Computed values

| Compound | Space group | System | Theory | Remark | Result |
|---|---|---|---|---|---|
| Pd₇Au | Fm3̄m | - | SevenNet-0 (machine-learned potential) | - | enthalpy of formation -0.02 eV per atom |
| Ca5Mg4Al | P4/mmm | (110) surface, 8.2 Å film | MS0 | - | N(E) within ~0.2 eV of E_F 0.760 states/eV per atom |
| Pt₆Ag₅ | C2/m | (100) surface, film 22.1 angstroms in thickness | DFT (PBEsol) | - | calculated electronic band gap 0.00 eV |
| Sc₂Pd₂Sn | P4/mbm | (100) surface, film 3.7 angstroms in thickness | HSE06 hybrid DFT | doubtful: it includes the strain energy of another functional's geometry | specific surface energy 1.37 J m⁻² |